Simulation summary

MgCu₂O₃ (magnesium copper oxide) in P4mm, no. 99, P = 3 GPa / rev-vdW-DF2 / cell length a 3.819 angstrom / c 9.220 angstrom / theoretical density 4.926 g cm⁻³ / mean NN distance 1.943 angstrom / shortest bond length from Mg to its first coordination sphere 1.984 angstrom / maximum first-shell Mg–neighbour separation r_max 2.022 angstrom
InGaAsSb in R3m, no. 160 / DFT (PBE) / cell length a 4.388 angstrom / c 21.47 angstrom / theoretical density 5.305 g cm⁻³ / mean NN distance 2.590 angstrom
TaPtSe₄ (tantalum platinum selenide) in C2/c, no. 15 / PBE+D3(BJ) / cell length a 11.63 angstrom / b lattice parameter 7.029 angstrom / c 6.266 angstrom / theoretical density 8.977 g cm⁻³ / mean NN distance 2.511 angstrom / angle β between the conventional lattice vectors a and c 92.23 °
HfTiGeSi₃ in C2, no. 5, -2.4% (010) biaxial strain / DFT (PBE) / cell length a 4.877 angstrom / b lattice parameter 8.630 angstrom / c 4.938 angstrom / theoretical density 7.032 g cm⁻³ / mean NN distance 2.559 angstrom / shortest bond length from Ge to its first coordination sphere 2.552 angstrom
SrInVO₄ (strontium indium vanadium oxide) in Pnma, no. 62 / PBE+U / cell length a 9.712 angstrom / b lattice parameter 3.240 angstrom / c 11.40 angstrom
Hf₃VAlSi₃ (hafnium vanadium aluminum silicide) in Pm, no. 6, +3.6% strain applied along the [010] axis / DFT (PBEsol) / cell length a 5.178 angstrom / b lattice parameter 3.854 angstrom / c 6.600 angstrom / theoretical density 8.798 g cm⁻³ / mean NN distance 2.567 angstrom / shortest bond length from V to its first coordination sphere 2.573 angstrom
PtPdNi₂Ge₄ (platinum palladium nickel germanide) in Pm, no. 6, +2.25% (001) biaxial strain / DFT (PBEsol) / cell length a 5.643 angstrom / b lattice parameter 3.645 angstrom / c 5.801 angstrom / theoretical density 9.870 g cm⁻³ / mean NN distance 2.422 angstrom / shortest bond length from Pt to its first coordination sphere 2.421 angstrom
Ge5SiN8 in Pm, +1% uniaxial strain along [001] / DFT (PBE) / cell length a 8.026 angstrom / b lattice parameter 3.075 angstrom / c 8.130 angstrom / theoretical density 4.822 g cm⁻³ / mean NN distance 1.822 angstrom / shortest bond length from Ge to its first coordination sphere 1.836 angstrom
GeSi₃O₈ in C2/m, no. 12, +0.75% (010) biaxial strain / DFT (PBE) / cell length a 8.644 angstrom / b lattice parameter 5.475 angstrom / c 4.333 angstrom / theoretical density 4.614 g cm⁻³ / mean NN distance 1.786 angstrom / shortest bond length from Ge to its first coordination sphere 1.871 angstrom
HfTiI₈ (hafnium titanium iodide) in P2, no. 3, +1% strain applied along the [100] axis / PBE+D3(BJ) / cell length a 6.958 angstrom / b lattice parameter 8.205 angstrom / c 7.067 angstrom / theoretical density 5.391 g cm⁻³ / mean NN distance 2.710 angstrom / shortest bond length from Ti to its first coordination sphere 2.579 angstrom
Pb₂LaNbO₆ (lead lanthanum niobium oxide) in C2/m, no. 12, +0.5% (010) biaxial strain / DFT (PBE) / cell length a 10.19 angstrom / b lattice parameter 5.951 angstrom / c 6.309 angstrom / theoretical density 7.722 g cm⁻³ / mean NN distance 2.146 angstrom / shortest bond length from Pb to its first coordination sphere 2.472 angstrom
Sn₂AsI in R3̄m, no. 166, P = 3 GPa / DFT-LDA / cell length a 4.150 angstrom / c 21.81 angstrom / theoretical density 6.728 g cm⁻³ / mean NN distance 2.916 angstrom / shortest bond length from Sn to its first coordination sphere 2.811 angstrom / maximum first-shell Sn–neighbour separation r_max 2.811 angstrom
VIr₄B₂P in I4/mcm, no. 140 / DFT (PBE) / cell length a 6.174 angstrom / c 10.21 angstrom
Si₅C₃ in Pm, no. 6, P = 6 GPa / r2SCAN meta-GGA / cell length a 4.932 angstrom / b lattice parameter 2.726 angstrom / c 6.843 angstrom / theoretical density 3.266 g cm⁻³ / mean NN distance 1.832 angstrom / shortest bond length from Si to its first coordination sphere 1.827 angstrom
Ga₃AlO₆ (gallium aluminum oxide) in Cm, no. 8, P = 5 GPa / DFT (PBE) / cell length a 12.15 angstrom / b lattice parameter 3.013 angstrom / c 5.794 angstrom / theoretical density 5.360 g cm⁻³ / mean NN distance 1.863 angstrom / shortest bond length from Ga to its first coordination sphere 1.840 angstrom
Ru₃Co₂Al₅ intermetallic in P2/m, no. 10, +0.5% strain applied along the [100] axis / DFT (PBE) / cell length a 6.613 angstrom / b lattice parameter 2.959 angstrom / c 6.580 angstrom / theoretical density 7.171 g cm⁻³ / mean NN distance 2.528 angstrom / shortest bond length from Al to its first coordination sphere 2.507 angstrom
IrNi3Ge2Si2 in Pm / DFT (PBEsol) / cell length a 5.333 angstrom / b lattice parameter 3.370 angstrom / c 5.839 angstrom / theoretical density 9.017 g cm⁻³ / mean NN distance 2.333 angstrom / angle β between the conventional lattice vectors a and c 90.14 °
Ta2NbCN2 in Pm / DFT (PBE) / cell length a 5.223 angstrom / b lattice parameter 2.936 angstrom / c 5.301 angstrom / theoretical density 11.61 g cm⁻³ / mean NN distance 2.100 angstrom
NbMoS₃Se in P3m1, no. 156, P = 1.5 GPa / r2SCAN+D3(BJ) / cell length a 3.264 angstrom / c 12.18 angstrom / theoretical density 5.379 g cm⁻³ / mean NN distance 2.451 angstrom / shortest bond length from Se to its first coordination sphere 2.569 angstrom / maximum first-shell Se–neighbour separation r_max 2.569 angstrom
Bi₃TiAl₂O₉ (bismuth titanium aluminum oxide) in P4/mmm, no. 123, P = 4 GPa / DFT (PBEsol) / cell length a 3.800 angstrom / c 11.36 angstrom / theoretical density 8.832 g cm⁻³ / mean NN distance 2.027 angstrom / shortest bond length from Al to its first coordination sphere 1.854 angstrom / maximum first-shell Al–neighbour separation r_max 1.901 angstrom
W₂TeO₉ in Cmmm, no. 65, -2.4% strain applied along the [001] axis / DFT (PBEsol) / cell length a 7.405 angstrom / b lattice parameter 12.70 angstrom / c 3.713 angstrom / theoretical density 6.078 g cm⁻³ / mean NN distance 1.882 angstrom / shortest bond length from O to its first coordination sphere 1.856 angstrom
ScIn₂AlO₆ (scandium indium aluminum oxide) in R3, no. 146, P = 15 GPa / DFT (PBEsol) / cell length a 5.183 angstrom / c 13.56 angstrom / theoretical density 6.277 g cm⁻³ / mean NN distance 1.941 angstrom / shortest bond length from O to its first coordination sphere 1.871 angstrom / maximum first-shell O–neighbour separation r_max 2.234 angstrom
MgCd₂Mn₃Te₆ (magnesium cadmium manganese telluride) in P4/mmm, no. 123, P = 3 GPa / DFT (PBEsol) / cell length a 4.039 angstrom / c 17.29 angstrom / theoretical density 6.944 g cm⁻³ / mean NN distance 2.845 angstrom / shortest bond length from Cd to its first coordination sphere 2.856 angstrom / maximum first-shell Cd–neighbour separation r_max 2.935 angstrom
In₄N₃As in Amm2, no. 38, +2% (010) biaxial strain / DFT (PBE) / cell length a 3.783 angstrom / b lattice parameter 7.505 angstrom / c 11.02 angstrom / theoretical density 6.118 g cm⁻³ / mean NN distance 2.274 angstrom / shortest bond length from As to its first coordination sphere 2.544 angstrom
Al₂CS in R3m, no. 160, -0.5% strain applied along the [11̄00] axis / DFT (PBE) / cell length a 3.448 angstrom / c 18.24 angstrom / theoretical density 2.591 g cm⁻³ / mean NN distance 2.044 angstrom / shortest bond length from S to its first coordination sphere 2.321 angstrom / maximum first-shell S–neighbour separation r_max 2.614 angstrom
Al₃GaO₆ (aluminum gallium oxide) in Cm, no. 8, -4.5% (010) biaxial strain / DFT (PBEsol) / cell length a 11.42 angstrom / b lattice parameter 3.045 angstrom / c 5.422 angstrom / theoretical density 4.475 g cm⁻³ / mean NN distance 1.763 angstrom / shortest bond length from Ga to its first coordination sphere 1.888 angstrom
Zr2InB in P63/mmc / r2SCAN meta-GGA / cell length a 3.452 angstrom / c 15.36 angstrom / theoretical density 6.453 g cm⁻³ / mean NN distance 2.592 angstrom / shortest bond length from B to its first coordination sphere 2.379 angstrom / maximum first-shell B–neighbour separation r_max 2.379 angstrom
Ge₇C in P3m1, no. 156, -1.6% (0001) biaxial strain / r2SCAN meta-GGA / cell length a 3.765 angstrom / c 12.75 angstrom / theoretical density 5.524 g cm⁻³ / mean NN distance 2.264 angstrom / shortest bond length from C to its first coordination sphere 2.012 angstrom / maximum first-shell C–neighbour separation r_max 2.248 angstrom
CuCdInO₃ (copper cadmium indium oxide) in P3m1, no. 156, P = 20 GPa / r2SCAN meta-GGA / cell length a 3.228 angstrom / c 7.293 angstrom / theoretical density 8.547 g cm⁻³ / mean NN distance 2.149 angstrom / shortest bond length from O to its first coordination sphere 2.080 angstrom / maximum first-shell O–neighbour separation r_max 2.395 angstrom
PbIn₂ZrO₆ (lead indium zirconium oxide) in R32, no. 155 / r2SCAN meta-GGA / cell length a 5.794 angstrom / c 14.02 angstrom / theoretical density 7.629 g cm⁻³ / mean NN distance 2.090 angstrom
AuAgSn₈ intermetallic in C222, no. 21 / DFT (PBEsol) / cell length a 6.506 angstrom / b lattice parameter 11.68 angstrom / c 6.559 angstrom / theoretical density 8.356 g cm⁻³ / mean NN distance 2.860 angstrom / shortest bond length from Ag to its first coordination sphere 2.864 angstrom
Zn₄S₃Se in P3m1, no. 156 / DFT (PBE) / cell length a 3.896 angstrom / c 25.49 angstrom / theoretical density 4.328 g cm⁻³ / mean NN distance 2.368 angstrom / shortest bond length from Zn to its first coordination sphere 2.350 angstrom / maximum first-shell Zn–neighbour separation r_max 2.476 angstrom